Calculated properties

compound & case & theory & remark & homogeneous-switching coercive field from the path's steepest slope, forward [MV/cm] & intrinsic coercive field from the maximum slope of the switching path, backward [MV/cm] \\
\hline
polar orthorhombic (Pca21) ZrO2 with Ba on 6.25% of the cation sites and compensating vacancies on 3.12% of the O sites & stress-free, one quasi-random Zr30Ba2O62 cell, uniform polarization reversal with oxygen crossing the cation planes, through Pbcm & DFT-r2SCAN & the same calculation in r2SCAN+rVV10 missed its lab check; real films switch at far lower fields & 14.9 & 14.9 \\
wurtzite AlN with 12.5% Mg and 12.5% Si on the cation sublattice & fully relaxed, one Al36Mg6Si6N48 SQS, uniform switching through the layered hexagonal (P6_3/mmc) structure & DFT-PBEsol & the same calculation in r2SCAN+rVV10 missed its lab check; real films switch at far lower fields & 27.2 & 27.7 \\
Ga-doped wurtzite Al0.67Sc0.33N with Ga on 16.7% of cation sites & uniform switching path through layered-hexagonal, (0001) film, ε_biax = 0%, one quasirandom Al24Sc16Ga8N48 cell & DFT-PBEsol & the same calculation in r2SCAN+rVV10 missed its lab check; real films switch at far lower fields & 20.8 & 20.8 \\
polar orthorhombic (Pca21) ZrO2 with Ba on 3.12% of the cation sites and compensating vacancies on 1.56% of the O sites & (001) film at 0% biaxial strain, one quasi-random Zr31BaO63 cell, uniform polarization reversal with oxygen crossing the cation planes, through Pbcm & DFT (LDA) & the same calculation in r2SCAN+rVV10 missed its lab check; real films switch at far lower fields & 16.2 & 15.3 \\
Dy-doped wurtzite GaN with Dy on 25% of cation sites & fully relaxed, one Ga36Dy12N48 SQS, uniform switching through the layered hexagonal (P6_3/mmc) structure & DFT-r2SCAN & the same calculation in r2SCAN+rVV10 missed its lab check; real films switch at far lower fields & 28.3 & 26.3 \\
polar orthorhombic (Pca21) HfO2 with La on 12.5% of the cation sites and W on 6.25% of the cation sites & stress-free, one quasi-random Hf26La4W2O64 cell, uniform polarization reversal with the polar and spacer layers swapping roles & r2SCAN+rVV10 & this method missed its lab check; another path to the same state is lower; real films switch at far lower fields & 11.2 & 7.4 \\
polar o-phase of HfO2 (Pca2₁) & (011)-oriented film under -1% epitaxial (biaxial) strain, coherent switching by the shift-across (SA) path through Pbcm & DFT (LDA) & the same calculation in r2SCAN+rVV10 missed its lab check; real films switch at far lower fields & 22.4 & 22.3 \\
Lu-doped wurtzite Al0.75Sc0.25N with Lu on 2.08% of cation sites & fully relaxed, one Al35Sc12LuN48 SQS, uniform switching through the layered hexagonal (P6_3/mmc) structure & DFT-PBEsol & the same calculation in r2SCAN+rVV10 missed its lab check; real films switch at far lower fields & 13.3 & 12.7 \\
Y-substituted polar orthorhombic Hf0.5Zr0.5O2 with Y on 6.25% of cation sites and 1.56% of the O sites vacant to compensate it & (111)-oriented film at +2% epitaxial strain, biaxial, one Hf15Zr15Y2O63 special quasirandom structure, uniform switching in which polar layers become spacers and vice versa & r2SCAN+rVV10 & this method missed its lab check; real films switch at far lower fields & 7.6 & 5.9 \\
wurtzite AlN with 16.7% Mg and 8.33% Ta on the cation sublattice & fully relaxed, one Al36Mg8Ta4N48 SQS, uniform switching through the layered hexagonal (P6_3/mmc) structure & DFT-r2SCAN & the same calculation in r2SCAN+rVV10 missed its lab check; real films switch at far lower fields & 21.8 & 20.3 \\
polar orthorhombic (Pca21) Hf0.5Zr0.5O2 with Y on 6.25% of the cation sites, Ti on 3.12% of the cation sites and compensating vacancies on 1.56% of the O sites & stress-free, one quasi-random Zr15Hf14Y2TiO63 cell, uniform polarization reversal through the tetragonal structure & DFT (LDA) & the same calculation in r2SCAN+rVV10 missed its lab check; real films switch at far lower fields & 8.4 & 10.1 \\
ZnO (wurtzite, P6_3mc) & (0001) film, -3% biaxial strain, homogeneous polarization switching via the h-BN-like structure & DFT (LDA) & the same calculation in r2SCAN+rVV10 missed its lab check; real films switch at far lower fields & 51.5 & 51.5 \\
wurtzite Al0.67Sc0.33N with Mg on 2.08% of the cation sites and O on 2.08% of the anion sites & stress-free, one quasi-random Al31Sc16MgN47O cell, uniform polarization reversal through the layered hexagonal structure & DFT-r2SCAN & the same calculation in r2SCAN+rVV10 missed its lab check; real films switch at far lower fields & 12.9 & 12.7 \\
Ca-doped wurtzite ZnO with Ca on 25% of cation sites & fully relaxed, one Zn36Ca12O48 SQS, uniform switching through the layered hexagonal (P6_3/mmc) structure & DFT-r2SCAN & the same calculation in r2SCAN+rVV10 missed its lab check; real films switch at far lower fields & 13.2 & 11.7 \\
Sc-substituted polar orthorhombic ZrO2 with Sc on 6.25% of cation sites and 1.56% of the O sites vacant to compensate it & film orientation (001), biaxial strain -2%, one Zr30Sc2O63 SQS, switching path: uniform, via tetragonal & r2SCAN+rVV10 & this method missed its lab check; real films switch at far lower fields & 8.4 & 8.0 \\
polar orthorhombic (Pca21) ZrO2 with Ti on 6.25% of the cation sites & (001) film at -3% biaxial strain, one quasi-random Zr30Ti2O64 cell, uniform polarization reversal through the tetragonal structure & DFT (LDA) & the same calculation in r2SCAN+rVV10 missed its lab check; real films switch at far lower fields & 11.6 & 11.6 \\
polar orthorhombic (Pca21) Hf0.5Zr0.5O2 with Ga on 6.25% of the cation sites and compensating vacancies on 1.56% of the O sites & (001) film at -1% biaxial strain, one quasi-random Hf15Zr15Ga2O63 cell, uniform polarization reversal with oxygen crossing the cation planes, through Pbcm & DFT-r2SCAN & the same calculation in r2SCAN+rVV10 missed its lab check; real films switch at far lower fields & 16.5 & 14.4 \\
Pca2₁ HfO2 with 6.25% Ce on the cation sites & film orientation (001), biaxial strain -1%, one Hf30Ce2O64 SQS, switching path: uniform, via tetragonal & DFT-r2SCAN & the same calculation in r2SCAN+rVV10 missed its lab check; real films switch at far lower fields & 16.9 & 16.3 \\
Sr-substituted polar orthorhombic ZrO2 with Sr on 3.12% of cation sites and 1.56% of the O sites vacant to compensate it & no applied stress, Zr31SrO63 quasirandom supercell (one configuration), homogeneous reversal via polar-spacer layer interchange & DFT-PBEsol & the same calculation in r2SCAN+rVV10 missed its lab check; real films switch at far lower fields & 8.6 & 7.1 \\
polar orthorhombic (Pca21) HfO2 with Dy on 6.25% of the cation sites and compensating vacancies on 1.56% of the O sites & stress-free, one quasi-random Hf30Dy2O63 cell, uniform polarization reversal with the polar and spacer layers swapping roles & DFT-PBEsol & the same calculation in r2SCAN+rVV10 missed its lab check; another path to the same state is lower; real films switch at far lower fields & 16.4 & 14.0 \\
polar orthorhombic (Pca21) HfO2 with Al on 3.12% of the cation sites, Sc on 3.12% of the cation sites and compensating vacancies on 1.56% of the O sites & stress-free, one quasi-random Hf30AlScO63 cell, uniform polarization reversal with the polar and spacer layers swapping roles & DFT-r2SCAN & the same calculation in r2SCAN+rVV10 missed its lab check; another path to the same state is lower; real films switch at far lower fields & 15.9 & 13.2 \\
polar o-phase of Hf0.5Zr0.5O2 (Pca2₁) & (001)-oriented film at -1% epitaxial strain, biaxial, one Hf16Zr16O64 special quasirandom structure, uniform switching in which polar layers become spacers and vice versa & DFT-PBEsol & the same calculation in r2SCAN+rVV10 missed its lab check; real films switch at far lower fields & 15.2 & 15.1 \\
Sc-doped wurtzite GaN with Sc on 16.7% of cation sites & uniform switching path through layered-hexagonal, (0001) film, ε_biax = +1%, one quasirandom Ga40Sc8N48 cell & DFT-r2SCAN & the same calculation in r2SCAN+rVV10 missed its lab check; real films switch at far lower fields & 31.9 & 32.1 \\
polar orthorhombic (Pca21) ZrO2 with Ce on 6.25% of the cation sites & (111) film at 0% biaxial strain, one quasi-random Zr30Ce2O64 cell, uniform polarization reversal with oxygen crossing the cation planes, through Pbcm & DFT (LDA) & the same calculation in r2SCAN+rVV10 missed its lab check; real films switch at far lower fields & 14.6 & 14.7 \\